Crystal & Symmetry & Case & Method & Result \\
\hline
hexagonal gallium mononitride & - & -1.2% uniaxial strain along [1-100] & DFT-r2SCAN & energy relative to the unstrained cell 1.575 meV/atom; uniaxial stress, positive in tension -3.628 GPa \\
NaAgGa$_{2}$Te$_{4}$ & #82 & -0.75% biaxial strain in the (001) plane & WC & energy relative to the unstrained cell 0.334 meV/atom; mean in-plane stress, positive in tension -0.223 GPa \\